Calculated properties

Compound & Symmetry & Case & Theory & Remark & Result \\
\hline
hexagonal lanthanum(III) oxide & P-3m1 & vacancy–Zr defect pair (V_O–Zr_La), charge +3, on the O site with 4 La at 2.37 to 2.45 Å, atom: Zr with 6 O at 2.14 to 2.18 Å, part of the defect & r2SCAN & - & Bader charge of Zr (ground state) 2.60 e \\
bare Rh(111) & - & ordered monolayer of the phosphonic acid C6H7O3P (R-PO(OH)2 → RPO3H* + ½ H2, R = phenyl), 4.6 molecules per nm², 2 per cell & BEEF-vdW on rev-vdW-DF2 geometries & this kind of calculation missed its lab check; such changes were mostly too negative & change in work function on coating -2.16 eV \\
amorphous phase of In-Ga-Zn-O with 1:3:6 cation stoichiometry & - & Zn atom (bonded to 4 O; 3.08 Å from the defect) at interstitial H (charge -1; as H on metal; nearest metals Zn at 1.7 Å, Ga at 1.7 Å, Zn at 2.5 Å, Zn at 2.9 Å and Zn at 3.1 Å) & LAK on r2SCAN geometries & such values missed their lab check; a learned potential made the glass; usually not the lowest form at this charge & quadrupole coupling C_Q of ⁶⁷Zn -7.2 MHz \\
the gas-phase dissociative ionization e⁻ + Pd(allyl)2 → Pd(allyl)⁺ + allyl + 2 e⁻ & - & - & CCSD(T)//ωB97X-D3(BJ) & not checked against measurements & thermochemical threshold energy at 0 K 9.50 eV \\
BSG (Si30B8O72, B:Si = 4:15) & - & reaction Si-O + HCl → Si-Cl + H-O of one molecule with one Si-O bond, at one 1.61 Å bond picked as typical, with the attacked Si bonded to 4 O, and the leaving O to 2 Si at an angle of 144° to the bond & r2SCAN+rVV10 & not checked against measurements; the glass is a bond-switching model & energy of the molecule beside the bond before it reacts (relative to the free gas and the empty glass) -0.41 eV \\
Al replacing Si near the interface of SiO2 on the polar Al0.25Ga0.75N surfaces & - & 5.9 Å into the amorphous SiO2 from interface 1, the metal face, (0001), of Al0.25Ga0.75N against SiO2, at a site bonded to 4 O & TASK & one site in one model; involves a charge at which the stack's own anions bond to each other; the same calculation in HSE06 missed its lab check & effective correlation energy U (charge 0) 1.01 eV \\
antipolar orthorhombic (Pbca) Hf0.5Zr0.5O2 doped with 6.25 cat.% Ca, charge-compensated by oxygen vacancies on 3.12% of the O sites & - & clamped to the polar phase's (001) plane at -2% biaxial strain, in its own lowest orientation, one quasi-random Hf15Zr15Ca2O62 cell & PBEsol & not checked against measurements & energy relative to the polar Pca21 film -44.9 meV per formula unit \\
hydroxyl-covered anatase TiO2(001) with a terminal OH density of 4.7 × 10¹⁴ cm⁻² & - & surface Ti atom (bonded to 6 O; 1.5 Å below the adsorbate-free surface's top heavy atom) beside the adsorbed product of the step O-Ti(OMe)3* + H2O → O-Ti(OH)(OMe)2* + MeOH (earlier: Ti(OMe)4 monomer binds at O-H and loses OMe as MeOH), coverage 0.78 per nm² & PBEsol ΔSCF on r2SCAN+rVV10 geometries & its lab check passed, but had no case like this; the real surface's full reconstruction is left out; the product may have lower forms; less sure for a transition metal in a compound & core-level Ti 2p3/2 binding-energy shift (relative to the substrate's own line) 0.02 eV \\